DFT results

Formula	System	Functional	Remark	Energy of the defect at the boundary minus that of the same defect in bulk Al3Sc [eV]
diffusion of the pair of substitutional Ta and a vacancy on Al sites along the Σ5 (310)[001] symmetric tilt grain boundary in L12 Al3Sc	-	RPBE	not checked against measurements	-2.20
diffusion of the pair of substitutional Mo and a vacancy on Al sites along the coincidence interface of Al3Sc(111) with O-terminated α-quartz SiO2(0001)	matched at 3:4 surface cells, rotated by 30°, SiO2 strained by 1.7% and 1.7%	RPBE	the same calculation in r2SCAN missed its lab check; an idealized interface; a lower structure may exist	-2.06